- Cs4HfTiCl12 (R-3m, #166): PET-OMat-S (machine-learned potential) (remark: without LO-TO splitting) highest-frequency Γ mode without LO–TO splitting 338 cm⁻¹
- CoAg (P-6m2), -2.4% uniaxial strain along [11-20]: DFT (LDA) mean lateral strain ε_lat 0.847 %
- SiGe2 (P-6m2): DFT-PBE formation energy from the elements 0.04 eV atom⁻¹
- Rb5CuSe3 (P-62m, #189): PET-OMat-S (machine-learned potential) (remark: without LO-TO splitting) highest-frequency Γ mode without LO–TO splitting 160 cm⁻¹
- ordered Mg0.75Zn0.25O (P4/mmm, #123): HSE06@PBE (remark: doubtful: the step to a band edge, which was taken from another method's bands, may not hold here) calculated bandgap energy 4.29 eV
- Li2AgAl (Fm-3m, #225): DFT-PBE (remark: without LO-TO splitting) highest-frequency Γ mode without LO–TO splitting 387 cm⁻¹
- MnFeNi6 (P4/mmm), +1% biaxial strain in the (001) plane, other dimensions held: SCAN magnetization M 1.37 μB/atom
- HfTiSiGe (Pm, #6): TPSS formation energy from the elements -0.53 eV atom⁻¹
- ZrMoCl4 (P2/m, #10): MACE-MPA-0 (machine-learned potential) (remark: doubtful: it includes the strain energy of another functional's geometry) formation energy from the elements -1.12 eV atom⁻¹
- Ru9Rh (P-6m2, #187), (0001) biaxial strain, ε_∥ = +2.4%, ε_⊥ = 0: DFT-r2SCAN DOS within ~0.2 eV of E_F 0.893 states/eV per atom, strain energy 34.24 meV atom⁻¹, average of the two in-plane principal stresses (tension taken as positive) 16.30 GPa
- GeSi2O6 (C2, #5), -1.6% axial strain in the [001] direction: MACE-MPA-0 (machine-learned potential) strain energy 0.995 meV atom⁻¹, stress along the uniaxial loading direction (positive for tension) -1.459 GPa
- MnFe2 (Fmmm, #69), (001) biaxial strain, ε_∥ = -4.5%, ε_⊥ = 0: DFT-r2SCAN magnetization M 1.75 μB/atom
- RuNiGe (P63/mmc, #194): PET-OMat-S (machine-learned potential) elastic tensor component C11 -1077 GPa, elastic tensor component C12 1574 GPa, elastic tensor component C13 107.1 GPa, elastic tensor component C33 326.8 GPa, elastic tensor component C44 -3.97 GPa
- ZrGe2SiO8 (C2/m, #12): DFT-PBE (remark: doubtful: it includes the strain energy of another functional's geometry) formation energy from the elements -2.21 eV atom⁻¹
- CaHfCo5Ni5 (Cmm2, #35), -2.4% axial strain in the [010] direction: PET-OMat-S (machine-learned potential) mean atomic volume 13.1 Å3/atom
- PtPdSi (F-43m, #216): MACE-MPA-0 (machine-learned potential) formation energy from the elements 0.03 eV atom⁻¹